Simulation summary

reaction Co(CH2CHCH2)* → Co* + CH2CHCH2* on Co/Si-terminated CoSi(100) precovered with 15.4 Si per nm², 1.17 nm² surface supercell | optB88-vdW//rev-vdW-DF2 (remark: this method puts whole depositions too far uphill; the surface itself rearranges; the layer rearranges into a higher form than its reference, and a lower one may exist) | ΔE of reaction with adsorbates at infinite separation -1.25 eV
gas-phase reaction TeMe(iBu) → TeMe + iBu | a collision-limit estimate on PBE0-D3(BJ) (remark: not checked against measurements; spin-orbit coupling is treated only roughly) | upper bound on log10(k∞/s⁻¹) at 200 °C -4.2 | upper bound on log10(k∞/s⁻¹) at 300 °C -0.1 | upper bound on log10(k∞/s⁻¹) at 400 °C 2.7
monoclinic HfO2 (No. 14), Al incorporated on the Hf sublattice, charge +1, spin 1, about C1 symmetry, nucleus: O with 1 Al at 2.10 Å and 2 Hf at 2.25 to 2.36 Å, with the most spin | HSE06 (remark: a lower, rearranged state exists) | oxygen-17 hyperfine interaction tensor eigenvalue closest to zero 32.4 MHz | ¹⁷O principal hyperfine coupling constant (middle by magnitude) 39.7 MHz | ¹⁷O HFC principal value Aii (greatest in magnitude) -153 MHz | core contribution to the ¹⁷O Fermi contact term 56.9 MHz
gaseous F2, name: fluorine | ωB97M-V//ωB97X-D3(BJ) | first vertical ionization energy 15.73 eV | IP_ad 15.50 eV